DFT results

Measurements on PdTe2 (CdI2 type, P-3m1) at ambient pressure find a density of 8.29 g/cm³ (polycrystal).
Q: What does PBEsol give for palladium ditelluride in Pa$\bar{3}$, #205 (at a pressure of 1 GPa)?
A: The a is 6.552 Å, the density ρ is 8.539 g/cm3, the average nearest-neighbor distance is 2.706 Å and the minimum distance from Pd to any other atom is 2.706 Å.

Experimentally, CsI (CsCl type, Pm-3m) at ambient pressure has an electron mass of 0.42 m_e (band mass, not polaron mass).
Q: What does PBEsol+D3(BJ) give for CsCl-type cesium iodide (at a pressure of 4 GPa)?
A: The electron effective mass is 0.40 m0.